compound	symmetry	system	functional	remark	result
Fe4MgZr	F-43m	-	r2SCAN+rVV10	-	net moment 1.30 μB/atom
InBPSb	R3m	-1.5% uniaxial strain along [0001]	B1WC	-	calculated smallest direct gap 1.367 eV
MgSb2F12 (magnesium hexafluoroantimonate)	P-1	-	r2SCAN+D3(BJ)	-	mean electron mass 0.79 m_e
Ga2PSb	I-42d	-	r2SCAN+rVV10	doubtful: it includes the strain energy of another functional's geometry	energy of formation -0.32 eV/atom
CFSr	C2/m	-	HSE06	-	calculated smallest direct gap 5.217 eV
Ca2HgP2	I4/mmm	-	PBEsol	-	elastic constant C11 79.06 GPa; elastic constant C12 30.63 GPa; elastic constant C13 6.81 GPa; elastic constant C33 113.8 GPa; elastic constant C44 -0.99 GPa
CuGaHg2S4	I-42m	-	PET-OMat-S (machine-learned potential)	-	volume 22.8 Å³/atom
Y6Co4NiPd	I4/mmm	-1.2% uniaxial strain along [100]	PET-OMat-S (machine-learned potential)	-	energy relative to the unstrained cell 0.772 meV/atom; uniaxial stress, positive in tension -1.065 GPa
CaGaPt2Sr	Imm2	-1.5% biaxial strain in (010), no Poisson relaxation	PBEsol	-	lowest optical phonon at the zone centre (negative if imaginary) 87.25 cm⁻¹
RbTe4TlY2	P-6m2	-	PBEsol	-	volume 34.5 Å³/atom
AgCaIn2	Cmcm	-	r2SCAN	-	density 6.511 g/cm³; mean distance to the nearest neighbour 2.924 Å; lattice constant a 4.688 Å; lattice constant b 10.88 Å; lattice constant c 7.555 Å; mean distance from Ag to its 9 nearest neighbours 3.001 Å
AgCoB	P4/nmm	-	MS-PBEl	doubtful: it includes the strain energy of another functional's geometry	energy of formation 0.12 eV/atom